Computed values

Crystal; Symmetry; System; Functional; Remark; Result
twin boundary on the (211) plane in C11b WSi₂; -; -; DFT (PBEsol); not checked against measurements; grain boundary energy 1.594 J/m²
gas-phase dissociative electron attachment e⁻ + GaCl(OMe) → GaCl + OCH3⁻; -; -; r2SCAN-D4//ωB97X-D3(BJ); not checked against measurements; 0 K thermochemical limit for the reaction 0.12 eV
amorphous InGaZnO4 of low density (5.24 g/cm³); -; "Zn atom (neighbours O at 1.95, 1.99 and 2.03 Å; H at 1.65 Å; nearest metal Ga at 2.74 Å; 1.65 Å from the defect) at an O vacancy holding one H (charge -1; as H on metal; the missing O was bonded to 2 Ga and 1 Zn; nearest metals Ga at 1.4 Å, Ga at 1.4 Å, Zn at 1.9 Å, Ga at 3.8 Å and In at 3.8 Å)"; HSE06 ΔSCF on r2SCAN geometries; "not checked against measurements; a learned potential made the glass; metals trap two of the electrons, and in HSE06 such forms are almost never as stable as charge +1; without the cell's charged background, about 0.2 eV higher per unit of positive charge"; Zn 2p BE shift vs. mean Zn BE of the defect-free film -0.04 eV
gas-phase reaction B(NEtMe)3 + H2S → B(NEtMe)2(SH) + HNEtMe; -; -; ωB97M-V//PBE0-D3(BJ); not checked against measurements; "ΔH_298K for the reaction 22.4 kJ/mol; ΔGr at 298 K and 1 bar 10 kJ/mol; ΔGr at 500 K and 1 bar 0.0 kJ/mol; ΔGr at 700 K and 1 bar -10 kJ/mol"
a-SiO₂ with OH:Si = 1:6 (Si₃₆O₇₅H₆ cell); -; reaction Si-O + HCl → Si-Cl + H-O of one molecule with one Si-O bond, at one 1.6 Å bond picked as typical, with the attacked Si bonded to 4 O, and the leaving O to 2 Si at an angle of 150° to the bond; PBE0-D3(BJ) on r2SCAN+rVV10 geometries; "barely checked against measurements; the glass is a bond-switching model; probably about 0.2 eV too low, to judge by coupled cluster on molecules"; "ETS (vs. free gas + empty glass) 1.72 eV; reaction barrier measured from the molecule's most stable state beside the bond 2.15 eV"
gaseous Ir(allyl)(CO)⁻; -; doublet, anion of: (allyl)(carbonyl)iridium; ωB97X-D3(BJ); -; "length of the shortest bond between central Ir and ligand C 1.822 Å; longest center-to-ligand Ir–C distance 2.215 Å; C-Ir-allyl angle 139 degrees"
isolated neutral Al–Se atom pair; -; lowest electronic state found, positive if the Se end is positive; scalar-relativistic r2SCAN; -; "dipole moment at R = 1.2 Å -0.13 D; dipole moment at R = 1.3 Å -0.66 D; dipole moment at R = 1.4 Å -1.16 D; dipole moment at R = 1.5 Å -1.59 D; dipole moment at R = 1.6 Å -1.96 D; dipole moment at R = 1.8 Å -2.57 D"
baddeleyite-type HfO₂; -; Os_Hf defect, net spin 2 μB at charge +2 and 3 μB at charge +1; HSE06 hybrid DFT; "a lower electronic state was found; such values missed their lab check"; "Franck–Condon shift dFC in charge state +2, from the geometry of charge state +1 1.35 eV; SHR in charge state +2, from the geometry of charge state +1 37; effective harmonic phonon energy of the q = +2 potential energy curve in the +2/+1 configuration coordinate diagram 32 meV; Franck–Condon shift dFC in charge state +1, from the geometry of charge state +2 1.71 eV; SHR in charge state +1, from the geometry of charge state +2 68; effective harmonic phonon energy of the q = +1 potential energy curve in the +2/+1 configuration coordinate diagram 22 meV"
Si; -; nearest-neighbor Oᵢ–Al_Si pair, in its lowest form at each charge; HSE06 hybrid DFT; it may have changed its form; "thermodynamic transition level +1/-1 above the valence band edge for -2% biaxial strain on (001), in the most stable defect orientation 0.367 eV; thermodynamic transition level +1/-1 above the valence band edge for +2% biaxial strain on (001), in the most stable defect orientation 0.101 eV; defect level E(+1/-1) − Ev in the most stable orientation, uniaxially stressed along [110] to +1% strain 0.199 eV"
4H-SiC; P6₃mc; nearest-neighbor N_C–F_C pair, 4H polytype, charge -1, spin 1/2, on the hexagonal site of C and the quasi-cubic site of C, about C1 symmetry, nucleus: F with 2 Si at 1.63 to 2.01 Å, part of the defect, 2.01 Å from the atom with the most spin; r2SCAN on HSE06 geometries; -; ∫(ρ↑ − ρ↓) dV over the atom's Voronoi cell 0.033 electrons
sulfur-doped GaAs (F-43m) with a dopant concentration of 3.4×10²⁰ atoms/cm³ (1.56% of the arsenic replaced); -; periodic array of neutral dopants, at the undoped r2SCAN lattice, no spin-orbit coupling; r2SCAN meta-GGA; not checked against measurements; number of free electrons per dopant atom 1
rutile TiO2; -; (101) film at +1% biaxial strain, space group P1; HSE06 on r2SCAN+rVV10 geometries; "not checked against measurements; its symmetry isn't settled"; calculated band gap 3.4 eV
a-Si₃N₄ slab terminated by NH₂ (4.3 nm⁻²) and NH (4.3 nm⁻²); -; "reaction Mo(MeCp)(CO)2(NO) → Mo(MeCp)(CO)(NO)* + CO (Mo(MeCp)(CO)2(NO) = dicarbonyl(methylcyclopentadienyl)(nitrosyl)molybdenum) at a full inhibitor layer of acetic acid (bound by AcOH + NH2* → C2H3O2* + NH3; 4.3 per nm²), 1.16 nm² cell, gas at 10 Pa"; transition-state theory on HSE06-D3(BJ)//r2SCAN+rVV10; "not checked against measurements; an unconfirmed saddle; its edge-sharing tetrahedra may be unusually reactive; one patch of a glass that a learned potential made; the slab has a lower form; with estimated vibrations"; "log10(net TOF / s⁻¹) at 150 °C, without competing reactions -25.5; log10(net TOF / s⁻¹) at 250 °C, without competing reactions -20.9; log10(net TOF / s⁻¹) at 350 °C, without competing reactions -17.8"
Ru(0001) with its terrace covered by 4.0 F per nm²; -; etch step *RuF4 + *F → RuF5(g) (the Ru is an adatom, and takes F from the terrace), 1.01 nm² cell; RPBE//r2SCAN+rVV10; "not checked against measurements; its electronic state is in doubt"; "activation energy from the initial state 0.50 eV; reverse barrier from the adsorbed products 0.14 eV"
La3Ni3Zn; Cmcm; r2SCAN structure, axes a < b < c; HSE06 + Boltzmann transport with a constant mean free path; not checked against measurements; "transverse orbital magnetoresistance Δρ/ρ at Bλ = 100 T nm (averaged over three axes) 3.5 %; transverse orbital magnetoresistance Δρ/ρ at Bλ = 1000 T nm (averaged over three axes) 71 %; longitudinal orbital MR ratio [ρ(B) − ρ(0)]/ρ(0) at Bℓ = 100 T nm, three-axis mean 1.6 %; longitudinal orbital MR ratio [ρ(B) − ρ(0)]/ρ(0) at Bℓ = 1000 T nm, three-axis mean 21 %"
aqueous cleavage of the Si-As bond of Si(OH)3-AsH2 (a cluster model of arsenic-doped silicon) by HF2⁻; -; 3 further explicit waters, etchant at 1 mol/L, associative path; PBE0-D3(BJ)/SMD//B3LYP-D4; this method missed its lab check; "ΔGRC relative to isolated reactants (T = 25 °C) 7.2 kJ/mol; Gibbs free energy change at 25 °C from the separated reactants to transition state 1 (Si-F bond-forming step) 64.7 kJ/mol; Gibbs free energy of the first intermediate (adduct) relative to the separated reactants at 25 °C 35.6 kJ/mol; ΔG of the second intermediate vs. separated reactants (bond broken, new group bound to the center, 25 °C) 11.6 kJ/mol; product-complex free energy at 25 °C, referenced to the free reactants -72.6 kJ/mol"
MoF₆* + Al* → MoF₅* + AlF* on Mo(111); -; -; RPBE//rev-vdW-DF2; this method puts whole depositions too far uphill; ΔE_rxn (species adsorbed separately) -1.78 eV
hydroxylated rutile SnO₂(110) with 4.7 terminal and 4.7 bridging OH groups per nm²; -; reaction O-H* + Sn(NMe2)4 → O-Sn(NMe2)3* + HNMe2 (first ligand exchange), 1.29 nm² cell; r2SCAN+rVV10; sensitive to the slab's thickness; "Bader atomic charge Q(O) of the reacting atom in the transition-state structure -1.29 e; Bader atomic charge Q(H) of the reacting atom in the transition-state structure 0.62 e; Bader atomic charge Q(Sn) of the reacting atom in the transition-state structure 2.13 e; Bader atomic charge Q(N) of the reacting atom in the transition-state structure -1.19 e"
Si2N2O; Cmc21; O on N's site next to a vacancy of Si, charge +1; r2SCAN meta-GGA; such values missed their lab check; ΔEB(N 1s) w.r.t. perfect bulk (initial-state approx., 1 atom, 4.4 Å from defect center) 0.97 eV
an isolated pair of neutral Br and Lu atoms; -; lowest electronic state found, relative to the separate atoms; scalar-relativistic CCSD(T); not checked against measurements; "interaction energy at a separation of 0.6 Å 1555.1 eV; interaction energy at a separation of 0.7 Å 860.3 eV; interaction energy at a separation of 0.8 Å 509.8 eV; interaction energy at a separation of 0.9 Å 317.0 eV; interaction energy at a separation of 1 Å 201.2 eV; interaction energy at a separation of 1.3 Å 56.92 eV"
perovskite SrTiO₃:Ba (1 Ba_Sr per 4 f.u.); -; (111) film at 0% biaxial strain, space group Pm, pseudocubic axes a ≤ b ≤ c, single domain at 0 K and fixed strain; DFT-LDA; "the same calculation in r2SCAN+rVV10 missed its lab check; for one orientation of the dopants; seems to include a switch that may be irreversible; the cell is polar, so this may be a frozen ferroelectric's response; its symmetry isn't settled; omits the quantum motion that keeps real SrTiO3 non-polar"; "large-signal out-of-plane permittivity over ±1 MV/cm 304; out-of-plane induced polarization at 1 MV/cm (stiffer sense) 19.44 μC/cm²; ESD (1 MV/cm, field normal to film, stiffer sense) 5.57 J/cm³"
surface reaction CHCHCHCHC_ads → CCHCHCHC_ads + H_ads on single-crystal Co(0001); -; -; RPBE//rev-vdW-DF2; -; activation energy from the adsorbed reactant 0.25 eV
substitutional Ti impurity at a lattice site 3.7 Å beneath the (110) surface of Cu; -; -; RPBE on rescaled rev-vdW-DF2 geometries; the same calculation in rev-vdW-DF2 missed its lab check on pure metals; substitutional formation energy E_form (Ti supplied by solid titanium, Cu removed to solid copper) 0.26 eV
polar orthorhombic (Pca21) HfO2 with Mg on 6.25% of the cation sites and compensating vacancies on 3.12% of the O sites; -; (001) film at +2% biaxial strain, one quasi-random Hf30Mg2O62 cell; r2SCAN+rVV10; -; "mass density 9.756 g/cm3; effective IR-active phonon frequency 285 cm⁻¹"